Calculated properties

* B2 OsAl (110), thickness t = 6.4 Å: r²SCAN average nearest-neighbor distance 2.571 Å, slab thickness between the outermost nuclei 4.304 Å, minimum atomic pair distance r$_{min}$ 2.545 Å
* Mn3FeIr12 [Im-3m]: LDA (remark: doubtful: it includes the strain energy of another functional's geometry) E$_f$ -0.1 eV per atom
* Hf$_3$TaS$_2$TeSe$_5$ [Pm, #6]: LDA (remark: doubtful: it includes the strain energy of another functional's geometry) alloy formation enthalpy from the P2/m parent compounds Hf$_3$TaS$_2$Se$_6$ and Hf$_3$TaS$_2$Te$_6$ 9.418 meV/atom
* Sr8ZnAg [Cmmm]: PET-OMat-S (machine-learned potential) bulk modulus B$_0$ 14 GPa
* Ti$_2$TaNb$_3$ [P$\bar{1}$, #2]: PET-OMat-S (machine-learned potential) G$_{VRH}$ 28.05 GPa, polycrystalline Young's modulus (Hill) 78.97 GPa, Poisson's ratio from the Hill-averaged bulk and shear moduli 0.408, longitudinal wave velocity of the polycrystalline aggregate 4.582 km/s, polycrystalline transverse sound velocity 1.807 km/s, Debye temperature derived from elastic moduli 233.1 K
* CaLaPd$_4$Ga$_2$ (11$\bar{2}$0) [P$\bar{6}$m2, #187], thickness t = 8.7 Å: HSE06 density of states within about 0.2 eV of the Fermi energy 0.460 states/eV per atom
* Ga3Al2N2P3 [I-4m2], neutral N-on-P antisite (next to 4 Al), 50-atom cell, from the pure elements: PBEsol formation enthalpy -1.4 eV
* SrCrNiP2 [I-4m2], Ti substituting for Cr, 1 in 5: PBEsol substitutional energy -0.9 eV